Computed values

With PET-OMat-S (machine-learned potential), we obtain for NaZnP in F$\bar{4}$3m a formation energy from the elements of -0.27 eV/atom.

With WC, we obtain for niobium iron antimonide half-Heusler a formation energy from the elements of -0.41 eV/atom.

With DFT-r2SCAN, we obtain for TlScSe$_{2}$ in I4/mcm a formation energy from the elements of -1.28 eV/atom.

Calculations on CV$_{2}$ in P$\bar{3}$m1 with PET-OMAD-S (machine-learned potential) yield a formation energy from the elements of -0.56 eV/atom. In the lab, CV2 (phase not stated) shows a formation enthalpy of -147.4 kJ/mol.

Calculations on TaW$_{2}$N$_{3}$ in P$\bar{6}$2m with DFT-r2SCAN yield a formation energy from the elements of -0.55 eV/atom.

With DFT-PBEsol, we obtain for PbSnSe2 in R-3m a formation energy from the elements of -0.49 eV/atom.

With AM05, we obtain for Zr$_{2}$RuSi in P6$_{3}$/mmc a formation energy from the elements of -0.26 eV/atom.

Calculations on WNbC$_{2}$ in P$\bar{6}$m2 with DFT-PBEsol yield a formation energy from the elements of -0.23 eV/atom.

Calculations on Ta$_{2}$VN$_{3}$ in P$\bar{6}$2m with DFT-r2SCAN yield a formation energy from the elements of -1.31 eV/atom.

Calculations on RuIrCuPt in P4mm with DFT-PBE yield a formation energy from the elements of -0.03 eV/atom.

With PBE+rVV10L, we obtain for Au$_{5}$Sn in R32 (remark: doubtful: it includes the strain energy of another functional's geometry) a formation energy from the elements of -0.05 eV/atom. Experimentally, it has a formation enthalpy of -34.8 kJ/mol, or -0.0601 eV/atom (ζ′, hcp).

With PET-OMAD-S (machine-learned potential), we obtain for In$_{4}$As$_{3}$Sb in P3m1 a formation energy from the elements of -0.15 eV/atom.

With MACE-MPA-0 (machine-learned potential), we obtain for Cu3Au-type HfIr$_{3}$ a formation energy from the elements of -0.80 eV/atom.

With DFT-r2SCAN, we obtain for K$_{2}$MgC$_{2}$O$_{6}$ in R$\bar{3}$m a formation energy from the elements of -2.09 eV/atom.

Calculations on TiRu2Ta in P4/mmm with DFT-PBEsol yield a formation energy from the elements of -0.53 eV/atom.

Calculations on LaAl$_{2}$As$_{2}$ in P$\bar{3}$m1 with rSCAN (remark: doubtful: it includes the strain energy of another functional's geometry) yield a formation energy from the elements of -0.66 eV/atom.

Calculations on TiNbN$_{2}$ in P$\bar{6}$m2 with DFT-PBEsol yield a formation energy from the elements of -1.46 eV/atom.

With PET-OMAD-S (machine-learned potential), we obtain for In$_{3}$N$_{2}$P in P3m1 a formation energy from the elements of 0.07 eV/atom.

Calculations on YTe in P-6m2 with DFT-PBE yield a formation energy from the elements of -1.31 eV/atom.

With DFT-PBEsol, we obtain for Tl$_{3}$VSe$_{4}$ in I$\bar{4}$3m a formation energy from the elements of -0.48 eV/atom.

With DFT-PBEsol, we obtain for L12 Pt$_{3}$Zn a formation energy from the elements of -0.32 eV/atom.

Calculations on WVN in R3m with DFT-PBE yield a formation energy from the elements of -0.46 eV/atom.

With PET-OMat-S (machine-learned potential), we obtain for Hf$_{2}$NbCN$_{2}$ in P$\bar{3}$m1 a formation energy from the elements of -1.29 eV/atom.

Calculations on ZrSiC$_{2}$ in P6$_{3}$mc with DFT-PBEsol yield a formation energy from the elements of 0.02 eV/atom.